- polar orthorhombic Hf₀.₅Zr₀.₅O₂(111) thin film (space group Pca2_1) with rhodium (111) top and bottom electrodes shorted together, 6 cation planes thick, ordered alloy, fcc Rh strained to fit the film, abrupt single-domain model, polarization counted from cubic fluorite, with 1/2 N added for each outermost cation at its top interface: RPBE on r²SCAN+rVV10 geometries (remark: not checked against measurements) polarisation-induced change in mean electron barrier Δφn (both interfaces, up state minus down state) -0.17 eV, energy asymmetry between the polar states, E(Pup) − E(P_down) -0.10 J/m2
- gaseous TiF(NH2), name: amidofluorotitanium: binary-encounter-Bethe (BEB) theory on G0W0 levels//ωB97X-D3(BJ) (remark: not checked against measurements) total EI cross section (8 eV) 0.0930 Å², total EI cross section (10 eV) 0.399 Å², total EI cross section (12 eV) 0.914 Å², total EI cross section (15 eV) 1.78 Å², total EI cross section (20 eV) 3.48 Å², total EI cross section (30 eV) 5.72 Å²
- α-cristobalite SiO2(101) with 4.9 single silanols per nm², Sb atom (in C8H23OSb2Si2; bonded to O and Sb, and to O of the surface) of the adsorbed product of the step O-Sb(OEt)2* + Sb(SiMe3)3 → O-Sb(OEt)(Sb(SiMe3)2)* + SiMe3(OEt) (earlier: Sb(OEt)3 binds at O-H and loses OEt as EtOH), coverage 0.61 per nm²: r²SCAN on r²SCAN+rVV10 geometries (remark: the product may have lower forms) ground-state partial charge on Sb from Bader analysis 1.34 e
- hydroxylated α-Al₂O₃(0001) slab carrying 15.3 bridging OH groups per square nanometer of surface, Si atom (in Cl4Si2; bonded to Cl and Si, and to 2 O of the surface) of the adsorbed product of the step O-H* + O-Si(SiCl3)Cl2* → (O)2Si(SiCl3)Cl* + HCl (earlier: Si2Cl6 binds at O-H and loses Cl as HCl; SiCl3 = trichlorosilyl), at a coverage of 0.73/nm²: HSE06 ΔSCF on r²SCAN+rVV10 geometries (remark: not checked against measurements; the product may have lower forms) BE(Si 2p3/2) − BE(Si 2p3/2, Si bonded to 3 Cl and Si in Si₂Cl₆ gas) -3.08 eV
- Ga dangling bond (backed by three N) after H addition, near the Al₂SiO₅/GaN(0001) interface, interface 1 (Al₂SiO₅ on Ga-polar GaN(0001)), 0.8 Å into the GaN: HISS (remark: one site in one model; a lower structure may be missing; not checked against measurements) E_pass (vs. H₂ molecules, EF at GaN midgap, exothermic if negative) 0.40 eV
- RhAl (space group No. 221), vacancy-assisted Au migration, Rh-site substitutional–vacancy pair, vacancy also on the Rh site: DFT (r2SCAN) (remark: not checked against measurements) impurity–vacancy binding energy (positive if attractive) 0.42 eV
- SiIOC(CH3)(CHC(CH3)(O)) adsorbed on Sc/Si-terminated ScSi(010) (axes c < a < b): RPBE//rev-vdW-DF2 (remark: the same calculation in rev-vdW-DF2 missed its lab check; some starts fell apart, so it may be short-lived) ΔEf (references: CH₄(g), H₂O(g), SiH₄(g), HI(g), H₂(g)) 3.55 eV
- P21/c Hf₀.₅Zr₀.₅O₂ with 6.25% of the cations replaced by Ge and 6.25% by Ce, stress-free, Hf₁₄Zr₁₄Ge₂Ce₂O₆₄ SQS supercell, one configuration: DFT (PBEsol) (remark: not checked against measurements) shortest cell edge in the pseudocubic setting 5.126 Å, middle pseudocubic lattice parameter 5.151 Å, longest cell edge in the pseudocubic setting 5.354 Å
- clean Co(0001), Cl atom (in Cl3OW; bonded to W, and to 2 Co of the surface) of reacted WOCl4 (split into Cl3OW (on Co) and Cl (on Co)), at a coverage of 1.19/nm²: r²SCAN on r²SCAN+rVV10 geometries (remark: other products may be lower) ground-state partial charge on Cl from Bader analysis -0.56 e, Q_Bader of Cl (final state, incl. core-hole charge) -0.05 e, ΔN_Bader of the adsorbate (core-hole state minus ground state, overestimates charge transfer) 0.66
- acid hydrolysis by H₃O⁺ of the Si–H bond of the silicon model cluster SiH₂(SiH₃)–H in water, direct mechanism with no adduct intermediate, 3 additional explicit waters, etchant concentration 1 mol/L: PBE0-D3(BJ)/SMD//B3LYP-D4 (remark: this method missed its lab check; a structure keeps a stray imaginary mode; probably too high, as the hydronium must stay beside the bond) relative Gibbs energy of the post-reaction complex (25 °C, separated reactants as zero) 2.0 kJ/mol
- Mo–O bond cleavage in MoO₂(OH)-OMoO₂OH (a cluster model of MoO₃) by HF₂⁻ in aqueous solution, 6 additional explicit waters, etchant concentration 1 mol/L, via initial coordination of the entering group to the metal: r²SCAN-D4/SMD//B3LYP-D4 (remark: this method missed its lab check; the metal has fewer neighbors than in many solids, so may react far more easily than its film; the metal may hold too few waters; ωB97M-V's barriers on metals are below measured ones; forms with a further bridge, which can be much lower, were left out) effective activation Gibbs energy at 25 °C (maximum rise above the lowest preceding minimum, reactants included) 36.4 kJ/mol, decadic logarithm of the Eyring–Polanyi rate per bond in s⁻¹ at 25 °C with etchant at 1 mol dm⁻³ 6.4
- MoP (space group No. 187), WC-type, (0001)[11̄00] shear, other stress components relaxed: RPBE (remark: not checked against measurements) engineering shear strain γm corresponding to the stress maximum 17.5 %
- monoclinic ZrO₂, defect pair of a substitutional Ta impurity at the Zr site and a substitutional Cl impurity at the O site (Ta_Zr–Cl_O), global-minimum configuration found for each charge state: DD-r²SCAN (remark: not checked against measurements) algebraically smallest eigenvalue of Pij, the elastic dipole tensor, in the -2 charge state with EF at the valence-band edge (positive if the crystal expands) 0.9 eV, intermediate principal double-force moment of the defect (elastic dipole, positive = expansive), charge -2, Fermi level at the top of the valence band 13.4 eV, highest principal component of the elastic dipole tensor, P_max (charge state -2, Fermi level at the valence band maximum, positive for expansion of the host) 28.8 eV
- POF3 adsorbed on Pt(111): rev-vdW-DF2 length of the O–P bond in the adsorbed state 1.46 Å, length of the P–F bond in the adsorbed state 1.54 Å
- fluorinated (1̄11) facet of m-HfO₂ carrying 18.3 F per nm², one impact of a neutral 25 eV He atom, normally incident, aimed 1.14 Å from F at height 1.0 Å and 1.30 Å from Hf at depth 0.5 Å, substrate temperature 0 K, depths relative to the highest substrate atom, negative above it: r²SCAN molecular dynamics (remark: the total energy wasn't well conserved; one trajectory, not a mean) Ek(projectile) at t = 312.8 fs 0.35 eV
- reaction SiH₂Cl₂* → SiHCl₂* + H* on Si-terminated NiSi₂(111) precovered with 5.2 CH₂CHCH₂ per nm², slab cell with a surface area of 1.15 nm²: rev-vdW-DF2 (remark: not checked against measurements; the surface itself rearranges; the layer has a lower arrangement that the search missed; the search may have missed a lower arrangement of the layer) energy of reaction with all species adsorbed separately -0.05 eV
- F interstitial defect in a low-density amorphous InGaZnO₄ network (5.53 g cm⁻³), average over sites: hybrid DFT (HSE06) (remark: a learned potential made the glass; not checked against measurements; a lower hop is often missed; one hop doesn't show how mobile it is) lowest energy barrier for one F jump between sites at charge state -1 1.14 eV
- anatase (TiO₂), substitutional Co impurity at the Ti site (Co_Ti), charge -1, spin 2, about Cs symmetry, nucleus: O with 2 Ti at 1.92 to 1.93 Å and 1 Co at 1.96 Å, 1.96 Å from the atom with the most spin: hybrid DFT (HSE06) isotropic hyperfine parameter a for ¹⁷O -15.0 MHz, ¹⁷O anisotropic HFCC A_aniso (A∥ = A_iso + 2A_aniso) -3.98 MHz, e²qQ/h for ¹⁷O 1.49 MHz, electric field gradient asymmetry parameter 0.22, Voronoi spin population of the atom 0.167 electrons, s-projected spin magnetization within the atom's PAW sphere 0.008 electrons
- sinoite (Si₂N₂O), K diffusing interstitially, path: the lowest for long-range travel along one line, charge +1: DFT (r2SCAN) (remark: not checked against measurements) diffusion barrier 0.90 eV, volume of migration, defined as +∂Em/∂p 1.4 Å3, dE_m/dε for in-plane biaxial strain, (001) plane (ε > 0 in tension) -31 meV/%, slope of the hopping barrier versus tensile strain for uniaxial loading along [100] 18 meV/%
- the reaction Rh(cod)(Cp)* + O* → Rh(cod)* + cyclo[CH(O)CHCHCHCH]* on Rh(111) precovered with 7.6 O per nm², 1.57 nm² cell, cod: 1,5-cyclooctadiene: harmonic transition-state theory on rev-vdW-DF2 (remark: this method missed its lab check on clean surfaces' barriers; the layer rearranges into a higher form than its reference, and a lower one may exist; the layer has a lower arrangement that the search missed; the barrier may be too high, as the path starts above the reactants' lowest state; the search may have missed a lower arrangement of the layer; the barrier may be too low, as DFT didn't follow the whole path; the path may rise further; only an estimate, as no saddle converged; may be too fast, as any rise to the separated fragments isn't counted) log10 of the forward rate constant in s⁻¹ at 200 °C, per site at unit coverages -7.6, log10 of the forward rate constant in s⁻¹ at 300 °C, per site at unit coverages -4.2, log10 of the forward rate constant in s⁻¹ at 400 °C, per site at unit coverages -1.8
- Zr(NEtMe)4 adsorbed on 4H-SiC(0001), with one H on each top Si atom, coverage 0.64 per nm², intact: r²SCAN+rVV10 substrate deformation energy E_def,sub 0.00 eV, adsorbate distortion energy 0.01 eV, ΔE_int of the deformed adsorbate and slab -0.61 eV, E_ads,nl (nonlocal dispersion part of the adsorption energy) -0.54 eV
- HfS2 (P-3m1) with Cl on 2.08% of the S sites (6.2×10²⁰ cm⁻³), bulk layered crystal, periodic array of neutral dopants, at the undoped r2SCAN+rVV10 lattice, no spin-orbit coupling: r²SCAN on r²SCAN+rVV10 geometries (remark: the same calculation in HSE06 missed its lab check) rigid-band electron optical effective mass of the undoped host at equal carrier density 0.698 m₀, unscreened plasma energy of the undoped host in the rigid-band approximation at the same electron concentration 1.11 eV
- wurtzite-phase GaN in which arsenic occupies 2.08% of the anion positions, Ga₄₈N₄₇As cell relaxed to zero stress, spatially uniform P reversal passing through the layered hexagonal configuration: r²SCAN+rVV10 mean anion displacement relative to the cations 1.284 Å, effective charge per anion over the polarization reversal path -2.97 e
- Si-doped cubic SrTiO₃ (Pm-3m) with 12.5% of the Ti sites substituted (2.1×10²¹ cm⁻³), periodically repeated neutral dopants, lattice constants fixed at the undoped r2SCAN values, no SOC: DFT (r2SCAN) (remark: not checked against measurements) energy shift of the top of the valence band on doping, with the cores of the host atoms lined up 0.118 eV, Bloch spectral weight of the VB edge 98 %, Si character of the VBM 0.0 %, conduction-band shift ΔEc relative to the undoped crystal, aligned at the host cores 0.051 eV, Bloch spectral weight of the CB edge 76 %, fraction of the conduction band edge state on silicon 0.0 %
- Ge (space group No. 227), sulfur replacing germanium at the Shockley partial of 90° character, Burgers vector 1/6⟨112⟩, line along ⟨110⟩, glide plane (111), core structure: glide set, with the double-period reconstruction, one defect per 16.1 Å of line: HSE06 on r²SCAN geometries (remark: not checked against measurements; an electronic state is unsure) stable q (core site, EF − EV = Eg/2) 0.00 e, equilibrium charge state q in the bulk for EF = E_VBM + Eg/2 1 e, (0/-1) transition level above the bulk valence band maximum for the defect at the dislocation core 0.54 eV, +2/+1 charge-state transition energy in the bulk crystal, away from the dislocation, referenced to the bulk valence band edge 0.33 eV, +1/0 charge-state transition energy in the bulk crystal, away from the dislocation, referenced to the bulk valence band edge 0.44 eV
- clean Mo(110), band of the Si-H stretch of SiH bonded to three Mo (one mode per cell) at the reacting site before the step SiH3* → SiH2* + H* (earlier: SiH4 dissociates at its bond to H), 1.1 nm² per periodic cell: rev-vdW-DF2 (remark: not checked against measurements) infrared band strength per cell for out-of-plane polarisation 35 km/mol
- Sb-substituted anatase TiO₂ with 4 of the Ti atoms replaced and 1 removed in every 12 formula units, minimum-energy configuration among those examined, symmetry P1, at zero applied stress, ideal anatase axes ordered a ≤ b: DFT (LDA) (remark: not checked against measurements) lattice parameter a 3.817 Å, cell parameter along the b axis 3.832 Å, lattice constant c 9.584 Å, formula-unit volume 35.04 Å3, max. cell-angle deviation from 90° 0.4 °
- unmodified TiN (100) surface, ordered monolayer of the thiol C6HF5S (R-SH → RS* + ½ H2, R = pentafluorophenyl), packing density 3.74 molecules/nm², 2 per supercell: BEEF-vdW on rev-vdW-DF2 geometries (remark: not checked against measurements) SAM formation energy per molecule vs the unfunctionalized surface and gas-phase precursor (negative if exothermic) -1.37 eV, φ (uncoated substrate) 3.15 eV
- (010) YF₃ surface, reaction Y(HCOO)3* → Y vacancy + Y(HCOO)3(g) at a top Y atom (originally bonded to 8 F), 1.66 nm² slab cell: HSE06-D3(BJ)//r²SCAN+rVV10 (remark: not checked against measurements; a state may be metastable) etch product desorption energy 5.75 eV
- monoclinic As₂Se₃, interstitial Co (Coᵢ), using elemental reference phases for the atomic chemical potentials: rev-vdW-DF2 with HSE06 band edges (remark: a lower state may be missing; not checked against measurements) ΔHf (EF = E_VBM + Eg/2) 0.73 eV, favored charge state for the Fermi level at the gap center 1 e
- near-interface Si dangling bond (back-bonds to 2 Si, 1 O) with its Si replaced by As, HfO₂ on Si(001), 0.5 Å into the silicon from its upper (001) interface with HfO₂ (interface 1): hybrid DFT (HSE06) (remark: one site in one model) total spin moment in charge state -2 0.00 μB, nearest-neighbor distance of the As atom, to Si, charge state -2 2.310 Å, IAO charge of the As atom, charge state -2 -0.47 e
- amorphous In-Ga-Zn-O (In:Ga:Zn = 2:1:3), O atom (neighbours Ga at 1.93 Å (which has 4 O), Zn at 1.97 Å (4 O), Ga at 2.01 Å (5 O), Zn at 2.19 Å (5 O)), sample 2, generated by quenching, no defect introduced, smeared by 1 eV, energy axis anchored to the peak position measured for ZnO: LAK with a full core hole on r²SCAN geometries (remark: not checked against measurements; a learned potential made the glass) O K-edge σ_abs at peak 1 of 2 1.71 Mb, O K-edge XANES peak height (absolute cross section, 2nd of 2 peaks) 0.66 Mb